Calculated properties

At the TASK level, BaNiS3 in P63/mmc shows a mean density of states in a window of roughly ±0.2 eV centred on EF of 0.167 states/eV per atom.